First-principles data

## TiTa₈Te in P4/nmm, compare: mixture
LDA against the same mixture results
formation energy with respect to competing phases (LDA): 4 meV atom⁻¹

## BaLu₂ZnO₅ in Pnma, compare: mixture
LDA against the same mixture results
formation energy with respect to competing phases (LDA): -14 meV atom⁻¹

## Y₂Pt₃Si in P-1, compare: mixture
LDA against the same mixture results
formation energy with respect to competing phases (LDA): 45 meV atom⁻¹

## CaNi₃In₂ in P6/mmm, compare: mixture
LDA against the same mixture results
formation energy with respect to competing phases (LDA): 1 meV atom⁻¹

## Pd₂CuSn in Fm-3m, compare: mixture
LDA against the same mixture results
formation energy with respect to competing phases (LDA): 19 meV atom⁻¹

## BiCuSeCl₂ in Pnma, compare: mixture
LDA against the same mixture results
formation energy with respect to competing phases (LDA): 32 meV atom⁻¹

## Tl₂SiTeO₆ in P-31c, compare: mixture
LDA against the same mixture results
formation energy with respect to competing phases (LDA): -16 meV atom⁻¹

## BeMnO₂ in P-4m2, compare: mixture
LDA against the same mixture results
formation energy with respect to competing phases (LDA): -24 meV atom⁻¹

## TlLu(PO₄)₂ in C2/m, compare: mixture
LDA against the same mixture results
formation energy with respect to competing phases (LDA): 58 meV atom⁻¹

## LiNiPO₄·3H₂O in P3, compare: mixture
LDA against the same mixture results
formation energy with respect to competing phases (LDA): 29 meV atom⁻¹

## Hf₂Zr₃N₆ in C2/m, compare: mixture
LDA against the same mixture results
formation energy with respect to competing phases (LDA): 32 meV atom⁻¹

## LiAl(CO₃)₂ in R-3, compare: mixture
LDA against the same mixture results
formation energy with respect to competing phases (LDA): -115 meV atom⁻¹

## AuAsTe in P2₁2₁2₁, compare: mixture
LDA against the same mixture results
formation energy with respect to competing phases (LDA): 33 meV atom⁻¹

## Hf₂W₂SiH₅ in P4/nmm, compare: mixture
LDA against the same mixture results
formation energy with respect to competing phases (LDA): 5 meV atom⁻¹

## LiMgSbO₄ in C2/m, compare: mixture
LDA against the same mixture results
formation energy with respect to competing phases (LDA): 32 meV atom⁻¹

## monocalcium aluminate in P2₁/m, compare: mixture
LDA against the same mixture results
formation energy with respect to competing phases (LDA): -65 meV atom⁻¹